Simulation summary

reaction AlH(EtCp)* → Al(EtCp)* + H* on NiAl(100) / non-spin-polarized r2SCAN+rVV10//rev-vdW-DF2 in VASP (remark: the same calculation in rev-vdW-DF2 missed its lab check; these minima needn't be the lowest) / activation barrier of the forward step, referenced to the local minimum just before the saddle point 0.693 eV / reverse activation barrier from the local minimum immediately after the transition state 0.454 eV
the reaction Al(CH3CH(CH2)CH3)Cl* → AlCl* + CH3CH(CH2)CH3* on η2-CuAl(001) / non-spin-polarized r2SCAN+rVV10//rev-vdW-DF2 in VASP (remark: the same calculation in rev-vdW-DF2 missed its lab check; these minima needn't be the lowest) / activation barrier of the forward step, referenced to the local minimum just before the saddle point 0.604 eV / reverse activation barrier from the local minimum immediately after the transition state 0.578 eV